Simulation summary

- NaLiW₂O₄ (C2/m, #12), +4.5% uniaxial deformation along [010]: PET-OMat-S (machine-learned potential) (remark: doubtful: it relaxed to a cell whose proportions differ from the given one's by over 8%) energy relative to the unstrained cell 2.678 meV/atom, uniaxial stress, positive in tension 0.640 GPa
- In₃GaO₆ (R3, #146), biaxial ε∥ = -1%, (0001) plane: r2SCAN energy relative to the unstrained cell 2.964 meV/atom, mean in-plane stress, positive in tension -3.776 GPa
- GeSiO₄ (Cmmm, #65), -2% uniaxial deformation along [001]: PBE+D3(BJ) energy relative to the unstrained cell 5.693 meV/atom, uniaxial stress, positive in tension -10.41 GPa
- CoPdNi₂ (Pmm2, #25), biaxial ε∥ = -2.4%, (010) plane: PBEsol (remark: doubtful) energy relative to the unstrained cell 17.75 meV/atom
- CoPd (P6̄m2, #187), -1.2% uniaxial deformation along [112̄0]: MEAM (force field) energy relative to the unstrained cell 1.197 meV/atom, uniaxial stress, positive in tension -2.491 GPa
- BaYCu₂O₅ (P4/mmm, #123), biaxial ε∥ = -1.5%, (001) plane: r2SCAN (remark: doubtful) energy relative to the unstrained cell 6.733 meV/atom
- CuPt-ordered GaAlAs2 (R3m), -1.5% uniaxial strain along [0001]: GFN1-xTB (tight binding) energy relative to the unstrained cell 1.502 meV/atom, uniaxial stress, positive in tension -1.416 GPa
- BaSrZrSnO₆ (F4̄3m, #216), biaxial ε∥ = +0.8%, (001) plane: PBEsol energy relative to the unstrained cell 1.718 meV/atom, mean in-plane stress, positive in tension 2.656 GPa
- ZnTe, (110) in-plane biaxial strain of +1.5%, no out-of-plane cell relaxation: WC energy relative to the unstrained cell 4.594 meV/atom, mean in-plane stress, positive in tension 1.605 GPa
- VW₂N₃ (R32, #155), biaxial ε∥ = +1.2%, (0001) plane: PET-OMat-S (machine-learned potential) energy relative to the unstrained cell 6.079 meV/atom, mean in-plane stress, positive in tension 8.100 GPa
- Pb₃S₂Se (C2/m, #12), [001]–[010] shear strain: +4.5%: PBE energy relative to the unstrained cell 3.399 meV/atom, shear stress 0.862 GPa
- Ba₃ZrTi₂O₉ (P4/mmm, #123), biaxial ε∥ = +1%, (001) plane: PET-MAD-S 1.6 (machine-learned potential) energy relative to the unstrained cell 2.743 meV/atom, mean in-plane stress, positive in tension 3.195 GPa